{"formula": "hydroxylated α-cristobalite SiO2(101) (single silanols, 4.9 OH/nm²)", "case": "band of the Si-O stretch of OH bonded to Si (mixed with the bend of OH bonded to Si; motion of the slab's own bonds; 5 modes per cell) at the reacting site before the step O-SiMe3* + SiCl4 → O-SiCl3* + SiMe3Cl (earlier: SiMe3(NMe2) binds at O-H and loses NMe2 as HNMe2), cell area 1.6 nm²", "xc": "HSE06-D3(BJ)", "remark": "not checked against measurements", "infrared intensity (per cell, field normal to the surface) [km/mol]": 450}